Calculated properties

Formula & Space group & Method & N(E) within ~0.4 eV of E$_F$ [states/eV per atom] & Energy relative to the P$\bar{3}$m1 ordering with 12% unlike pairs [meV atom⁻¹] \\
\hline
ordered InP$_{0.5}$As$_{0.5}$ & P$\bar{6}$m2 & r²SCAN & 0.335 & 1.140 \\